First-principles data

With RPBE, we obtain for the (001) facet of B3Ir4Zn (Pmmm, No. 47) (remark: on (001), C next to Zn, H to Ir and Zn) a dissociative adsorption barrier of gas-phase CH4 (RPBE) of 1.86 eV and a RPBE transition-state energy for CH4 dissociation of 1.86 eV.
With RPBE, we obtain for the (114) surface of Pt4Zn3Ga (I4/mmm) (remark: on (114), next to Pt) a dissociative adsorption barrier of gas-phase CH4 (RPBE) of 1.50 eV, a RPBE transition-state energy for CH4 dissociation of 1.50 eV and a RPBE dissociative adsorption energy of CH4 (adjacent fragments) of 0.97 eV.